We ran a mean-field microkinetic model on r2SCAN+rVV10//rev-vdW-DF2 (worse than guessing on published processes) on Ir deposited on Ir(211) by thermal ALD with alternating Ir(MeCp)(CHD) and O3 pulses (doses: 10 Pa for 2 s then 100 Pa for 10 s, with 5 s purges, chd: 1,3-cyclohexadiene) (remark: this model missed its lab check; every site acts as a step edge in the model; the precursor already loosens a ligand as it lands; the model has no sink for the precursor's carbon, so any that stays limits growth; crowding rests on a rough rule; saturation is unsure, as dense layers rebuild the surface; self-limited growth) and found that its net growth per cycle (GPC) of Ir at 400 °C is 26 atoms/nm².